According to r²SCAN+rVV10, a Pd_i center in h-BN has a nearest-neighbor Pd-N distance (charge state +2) of 2.35 Å, a nearest-neighbor Pd-N distance (charge state +1) of 2.15 Å, a nearest-neighbor Pd-B distance (charge state 0) of 2.16 Å and a nearest-neighbor Pd-B distance (charge state -2) of 2.15 Å.
At the DFT-r2SCAN level, interstitial Pd in β-Si3N4 (P63/m) shows a nearest-neighbor Pd-N distance (charge state +2) of 2.42 Å, a nearest-neighbor Pd-N distance (charge state +1) of 2.42 Å, a nearest-neighbor Pd-N distance (charge state 0) of 2.41 Å and a nearest-neighbor Pd-Si distance (charge state -2) of 2.39 Å.
At the DFT-r2SCAN level, a Pd_i center in GaN shows a nearest-neighbor Pd-N distance (charge state +3) of 2.07 Å, a nearest-neighbor Pd-N distance (charge state +2) of 2.09 Å, a nearest-neighbor Pd-N distance (charge state +1) of 1.93 Å and a nearest-neighbor Pd-N distance (charge state 0) of 2.01 Å.
At the DD-RSH-CAM level, a Pd_i center in AlN shows a nearest-neighbor Pd-N distance (charge state +4) of 2.04 Å, a nearest-neighbor Pd-N distance (charge state +3) of 2.12 Å, a nearest-neighbor Pd-N distance (charge state +2) of 2.09 Å, a nearest-neighbor Pd-N distance (charge state +1) of 2.12 Å, a nearest-neighbor Pd-N distance (charge state 0) of 2.04 Å and a nearest-neighbor Pd-N distance (charge state -2) of 2.01 Å.
At the DFT-HSE06 level, a Pd_Si center in sinoite (Si2ON2) shows a nearest-neighbor Pd-N distance (charge state -2) of 1.95 Å, a Δr(Pd) from the lattice site, q = -2 of 0.55 Å, a nearest-neighbor Pd-O distance (charge state -3) of 2.02 Å, a Δr(Pd) from the lattice site, q = -3 of 0.72 Å, a nearest-neighbor Pd-O distance (charge state -4) of 2.06 Å and a Δr(Pd) from the lattice site, q = -4 of 0.83 Å.